DFT results

At the r2SCAN+rVV10 level, the tetragonal ZnSnAs<sub>2</sub>(100)/cubic AlAs(100) heterojunction, coincidence cell 2 (remark: not checked against measurements) shows a barrier height for holes going from ZnSnAs<sub>2</sub> to AlAs of 0.62 eV and a barrier height for electrons going from AlAs to ZnSnAs<sub>2</sub> of -0.78 eV.